[SevenNet-l3i5 (machine-learned potential)] Ba2O6PbTi in P4/mmm, tetragonal (remark: without LO-TO splitting): highest optical phonon frequency at Γ = 628 1/cm